Simulation summary

* alpha-Al2O3 (R-3c, #167), Ga_Al-C_O pair, charge -1, spin 1/2, about C1 symmetry, nucleus: O with 3 Al at 1.85 to 1.93 Å and 1 Ga at 1.94 Å, 3.01 Å from the atom with the most spin: hybrid DFT (HSE06) spin-up minus spin-down p occupation in the atom's PAW sphere 0.011 electrons
* amorphous gallium zinc oxide with an atomic Ga:Zn ratio of 2:1, Ga atom (bonded to 4 O at 1.83 to 1.87 Å) (the 2nd highest in coupling of 3 such), defect-free, melt-quenched sample 4: r2SCAN with semicore states (remark: such values missed their lab check; a learned potential made the glass) nuclear quadrupole coupling constant C_Q of ⁷¹Ga 12.4 MHz
* amorphous InGaZnO_x (In/Ga/Zn molar ratio 5/1/6), O atom (bonded to 2 In and 1 Zn; 3.43 Å from the defect) at an O vacancy (charge +2; the missing O was bonded to 4 Zn; nearest metals Zn at 2.5 Å, Zn at 2.6 Å, Zn at 2.6 Å, Zn at 2.9 Å and Zn at 3.0 Å): DFT (r2SCAN) (remark: such values missed their lab check; a learned potential made the glass) ¹⁷O C_Q 4.54 MHz, asymmetry parameter η of the electric field gradient tensor 0.78
* amorphous indium zinc oxide with an atomic In:Zn ratio of 1:2, O atom (neighbours Zn at 1.95 Å (which has 4 O), In at 2.06 Å (5 O), In at 2.13 Å (4 O); 2.65 Å from the defect) at an O vacancy holding two H (charge 0; as two H on metals; the missing O was bonded to 2 In and 2 Zn; nearest metals Zn at 1.9 Å, In at 2.4 Å, Zn at 2.6 Å, In at 2.8 Å and Zn at 3.0 Å): LAK ΔSCF on r2SCAN geometries (remark: not checked against measurements; a learned potential made the glass) E_B(O 1s) − ⟨E_B(O 1s, defect-free film)⟩ -0.68 eV
* baddeleyite-type HfO2, Cu_i-La_Hf pair, most favourable atomic arrangement for each defect charge: hybrid DFT (HSE06) (remark: the supercell may bias an open shell's anisotropy; not checked against measurements) (+2/+1) charge transition level above the VBM at -1.5% hydrostatic volume change 0.890 eV, (+2/+1) charge transition level above the VBM at +1.5% hydrostatic volume change 0.965 eV, (+2/+1) charge transition level above the VBM at -2% biaxial strain in the (001) plane 0.944 eV, (+2/+1) charge transition level above the VBM at +2% biaxial strain in the (001) plane 0.962 eV, (+2/+1) charge transition level above the VBM at -1% strain under uniaxial stress along [100] 0.922 eV, (+2/+1) charge transition level above the VBM at +1% strain under uniaxial stress along [100] 0.920 eV
* thermal ALD of Mo3Si on Si-terminated Mo3Si(110) from MoH2Cp2, then SiCl4, then H2, doses: 10 Pa for 2 s then 100 Pa for 10 s then 100 Pa for 10 s, with 5 s purges: a mean-field microkinetic model on RPBE//rev-vdW-DF2 (worse than guessing on published processes) (remark: this model missed its lab check; growth from the precursor alone may be false; the model has no sink for the precursor's carbon, so any that stays limits growth; some by-products' volatility is assumed; no growth of Mo3Si, with solid C favoured; that may be false, as this functional puts deposition too far uphill) net number of Mo atoms deposited per unit area per cycle at 200 °C 0.00 atoms/nm², net number of Si atoms deposited per unit area per cycle at 200 °C 0.00 atoms/nm²
* amorphous indium gallium oxide with an atomic In:Ga ratio of 1:1, Ga atom (bonded to 4 O; to 5 O without the defect; 2.42 Å from the defect) at an O vacancy holding two H (charge 0; as two H on metals; the missing O was bonded to 3 Ga; nearest metals Ga at 1.6 Å, Ga at 2.1 Å, Ga at 2.4 Å, In at 3.3 Å and Ga at 3.4 Å): DFT (r2SCAN) (remark: such values missed their lab check; a learned potential made the glass; includes a lasting rearrangement of the glass) nuclear quadrupole coupling constant C_Q of ⁷¹Ga 18.1 MHz, asymmetry parameter η of the electric field gradient tensor 0.72
* amorphous indium gallium oxide with an atomic In:Ga ratio of 1:2, In atom (bonded to 5 O at 2.08 to 2.21 Å), defect-free, melt-quenched sample 8: LAK on r2SCAN geometries (remark: such values missed their lab check, which had only other elements; a learned potential made the glass) ¹¹⁵In quadrupolar coupling constant C_Q 171 MHz
* α-cristobalite SiO2(101) with 4.9 single silanols per nm², reaction O-SiH2(NEt2)* + NH2 → O-SiH2(NEtCHMe)* + NH3 (hydrogen abstraction by a radical; following O-H* + SiH2(NEt2)2 → O-SiH2(NEt2)* + HNEt2; the grafted Si is bonded to one O of the surface), 1.63 nm² cell: HSE06-D3(BJ)//r2SCAN+rVV10 (remark: not checked against measurements) energy of adsorption of the unreacted species (exothermic taken as negative) -0.40 eV
* gaseous V(NMe2)4, name: tetrakis(dimethylamido)vanadium: binary-encounter-Bethe (BEB) theory on G0W0 levels//ωB97X-D3(BJ) (remark: not checked against measurements) electron-impact ionization rate constant (Maxwellian EEDF, T_e = 2 eV) 1.9e-15 m³/s, electron-impact ionization rate constant (Maxwellian EEDF, T_e = 3 eV) 1.1e-14 m³/s, electron-impact ionization rate constant (Maxwellian EEDF, T_e = 5 eV) 6.3e-14 m³/s, electron-impact ionization rate constant (Maxwellian EEDF, T_e = 10 eV) 3e-13 m³/s
* second transition state in the aqueous cleavage of the Ge-O bond of Ge(OH)F2-OSiH3 (a cluster model of SiGe's oxide) by HF, 3 further explicit waters, etchant at 1 mol/L, associative path; at this point: Ge-O forms and H transfer: B3LYP-D4/C-PCM distance between the central Ge and the leaving O 1.780 Å, modulus of the imaginary frequency ω_i 82 cm^-1, incipient Ge–O bond length 2.973 Å, angle between the incoming and leaving groups at the reaction center 173 deg
* TiB2 (P6/mmm, #191), vacancy-mediated Os diffusion, substituting for Ti, as a complex with a vacant Ti site: PBEsol on r2SCAN geometries (remark: the same calculation in r2SCAN missed its lab check; may not be converged with the cell's size) activation energy of diffusion at a fixed vacancy concentration 5.25 eV
* 3C-SiC (F-43m, #216), O_C-C_Si pair, 3C polytype, charge +1, spin 1/2, about C3v symmetry, nucleus: Si with 4 C at 1.87 to 1.94 Å, 3.05 Å from the atom with the most spin, mean of 6 alike: r2SCAN on HSE06 geometries (remark: the isotropic part lacks core polarization) isotropic HFCC of ²⁹Si -15.2 MHz, axial component b of the ²⁹Si hyperfine tensor (A∥ = a + 2b) -2.13 MHz
* Mg on Ga's site with added H near the interface of amorphous HfO2 on amorphous InGa3Zn2O8, 2.9 Å into the amorphous InGa3Zn2O8 from interface 1: hybrid DFT (HSE06) (remark: one site in one model; a metastable level; its depth differs with its charge; this method missed its lab check) (+1/0) charge transition level above the VBM of amorphous InGa3Zn2O8 1.05 eV
* polar Pca2₁ phase of HfO2 with 6.25 cat.% Lu and compensating vacancies on 1.56% of O sites, (111) film, 0% biaxial strain, Hf30Lu2O63 SQS cell, homogeneous polarization switching with polar and spacer layers interchanged: r2SCAN+rVV10 mean anion displacement relative to the cations 0.546 Å, average dynamical charge per anion along the switching path -1.95 e
* Co(0001) (clean surface), adsorbed product of the step OH* → O* + H* (earlier: OH is adsorbed alone), at a coverage of 1.19/nm²: r2SCAN on r2SCAN+rVV10 geometries (remark: the product may have lower forms) work function Φ of the adsorbate/substrate system 5.19 eV